First-principles data

Compound; Symmetry; Case; Method; Remark; Result
AgNbO(SeO3)2; Cmcm, orthorhombic; free holes; HSE06+SOC; The holes are so heavy that they may hop rather than move in bands, which the calculation assumes; "Seebeck coefficient S at T = 300 K and doping concentration 1e+18 cm⁻³ 752 μV/K; Seebeck coefficient S at T = 300 K and doping concentration 1e+19 cm⁻³ 554 μV/K; Seebeck coefficient S at T = 300 K and doping concentration 1e+20 cm⁻³ 356 μV/K; Seebeck coefficient S at T = 300 K and doping concentration 1e+21 cm⁻³ 163 μV/K"
Ba2La2CoTe2O12; R-3, rhombohedral; absolute temperature 300 K; r2SCAN+U; -; "a-axis lattice thermal conductivity of a single 100 nm grain 2.0 W/m-K; lattice contribution to the thermal conductivity along b within one grain of size 100 nm 2.0 W/m-K; lattice contribution to the thermal conductivity along c within one grain of size 100 nm 1.6 W/m-K"
SnWO4; P21/c, monoclinic; absolute temperature 300 K; r2SCAN meta-GGA; -; "phonon thermal conductivity 1.6 W/m-K; κ_lat without phonon-isotope scattering 1.6 W/m-K; lattice thermal conductivity including grain-boundary scattering (100 nm grains) 1.3 W/m-K; thermal diffusivity α (lattice only) 0.72 mm²/s; C_V per unit volume 2.19 MJ/(m³ K); heat-capacity-weighted anharmonic phonon linewidth as a percentage of frequency 4.1"
AgAsO4; C2/c, monoclinic; -; r2SCAN meta-GGA; -; specific heat at constant volume at 298 K 0.439 J/g·K
MgInCrO4; P4122, tetragonal; -; r2SCAN+U; -; "rms displacement of Mg along c at 298 K 0.072 Å; u_rms,⊥c(Mg, 298 K) 0.071 Å; rms displacement of In along c at 298 K 0.066 Å; u_rms,⊥c(In, 298 K) 0.064 Å; rms displacement of Cr along c at 298 K 0.058 Å; u_rms,⊥c(Cr, 298 K) 0.058 Å"
BaSn(PO4)2; P-3; at 300 K; r2SCAN meta-GGA; -; "a-axis lattice thermal conductivity of a single 100 nm grain 2.3 W/m-K; lattice contribution to the thermal conductivity along b within one grain of size 100 nm 2.3 W/m-K; lattice contribution to the thermal conductivity along c within one grain of size 100 nm 1.2 W/m-K"
SrMnRhO6; P312, trigonal; absolute temperature 300 K; r2SCAN meta-GGA; -; "median velocity of phonons carrying heat along the worst-conducting direction 1.9 km/s; κ-weighted median phonon lifetime for transport along the least conductive direction 9.7 ps"
Pb2NdAl3O8; Pn-3m, cubic; absolute temperature 300 K; r2SCAN meta-GGA; -; "median mean free path of heat-carrying phonons 2.6 nm; median v_g of heat-carrying phonons 1.6 km/s; median heat-carrier lifetime 2.2 ps"
ZnMnGa4S8; P-4, tetragonal; -; r2SCAN meta-GGA; -; "rms displacement of S along c at 298 K 0.100 Å; u_rms,⊥c(S, 298 K) 0.098 Å"
ZnAl2GeN4; I-42m, tetragonal; -; HSE06 hybrid DFT; -; "high-frequency dielectric constant 4.66; refractive index n 2.16; Δn 0.001; below-gap reflectance 0.135; α_e 11.4 Å³ per formula unit"
PdSeO3; C2/m, monoclinic; absolute temperature 600 K; r2SCAN+rVV10; -; "cubic anharmonicity of the forces at classical thermal amplitudes as a percentage of the harmonic term 22; percentage contribution of four-phonon processes to the scattering of heat-carrying phonons 29; wave-like tunneling share of κ_L in percent 16"
In4Te3; Pnnm; -; r2SCAN+rVV10; -; "pressure coefficient of the highest-frequency mode 5.3 cm-1/GPa; mode Grüneisen parameter γ(ω_max) 0.76; γ_min for phonon modes with ω ≥ 50 cm-1 0.0; K 30 GPa"
SrZnSn; P63/mmc, hexagonal; n-type conduction; HSE06+SOC; -; "Seebeck coefficient S at T = 600 K and doping concentration 1e+18 cm⁻³ -27 μV/K; Seebeck coefficient S at T = 600 K and doping concentration 1e+19 cm⁻³ -30 μV/K; Seebeck coefficient S at T = 600 K and doping concentration 1e+20 cm⁻³ -58 μV/K; Seebeck coefficient S at T = 600 K and doping concentration 1e+21 cm⁻³ -107 μV/K"
(UO2)2(C2O4)(OH)2·2H2O; P-1, triclinic; free holes; r2SCAN+SOC; -; "maximum S²σ/τ at 300 K 9.6 ×10¹⁰ W/(m K² s); maximum S²σ/τ at 600 K 9.6 ×10¹⁰ W/(m K² s); maximum S²σ/τ at 900 K 8.1 ×10¹⁰ W/(m K² s)"
thortveitite-type Lu2Si2O7; -; -; r2SCAN meta-GGA; -; "temperature coefficient of the band gap at 300 K -1.07 meV/K; zero-point renormalization of the band gap -643 meV; total bandgap shift (zero-point + thermal) at 300 K -819 meV; ΔE_g (0 K → 300 K) -176 meV; average electronic dielectric constant 3.10"
α-NaFeO2-type SrHfN2; -; -; HSE06+SOC; -; "thermoelectric power of the undoped crystal at 600 K with density-of-states scattering -154 μV/K; thermoelectric power of the undoped crystal at 900 K with density-of-states scattering -257 μV/K"
Mg2B24C; P-4n2; -; r2SCAN meta-GGA; -; "pressure coefficient of the highest-frequency mode 6.0 cm-1/GPa; mode Grüneisen parameter γ(ω_max) 1.15; γ_min for phonon modes with ω ≥ 50 cm-1 0.5; K 215 GPa"
ZnSnTeO6; P321, trigonal; -; r2SCAN meta-GGA; -; "average Zn vibrational frequency ω_av 152 1/cm; average Sn vibrational frequency ω_av 209 1/cm; average Te vibrational frequency ω_av 262 1/cm; average O vibrational frequency ω_av 476 1/cm"
BaLaMnN4; P21/m, monoclinic; -; r2SCAN meta-GGA; -; highest polar LO phonon frequency 904 1/cm
Sc2Zr5O13; R3, rhombohedral; absolute temperature 300 K; r2SCAN meta-GGA; -; "a-axis lattice thermal conductivity of a single 100 nm grain 1.7 W/m-K; lattice contribution to the thermal conductivity along b within one grain of size 100 nm 1.7 W/m-K; lattice contribution to the thermal conductivity along c within one grain of size 100 nm 1.8 W/m-K"
CsDyMo2O8; P2/c, monoclinic; -; r2SCAN meta-GGA; -; "average on-site force constant of Cs 27 N/m; average on-site force constant of Dy 211 N/m; average on-site force constant of Mo 914 N/m; average on-site force constant of O 254 N/m"
GaMoO4F; P4/nmm, tetragonal; free holes; HSE06+SOC; -; "maximum S²σ/τ at 300 K 7.4 ×10¹⁰ W/(m K² s); maximum S²σ/τ at 600 K 22 ×10¹⁰ W/(m K² s); maximum S²σ/τ at 900 K 30 ×10¹⁰ W/(m K² s)"
AlSiCN; P3m1, trigonal; -; r2SCAN meta-GGA; -; "energy above hull (E_hull) 38 meV per atom; cohesive energy of the solid 6.09 eV/atom; ρ_calc 3.24 g/cm3"
InSiO3; P-31m; -; r2SCAN meta-GGA; -; "electron Fröhlich parameter α_e 1.37; electron polaron binding energy 107 meV; polaron effective mass m*_p (electron) 0.49 m0; valence-band Fröhlich constant 2.16; binding energy of the hole polaron 176 meV; hole effective mass including the polaron correction 1.3 m0"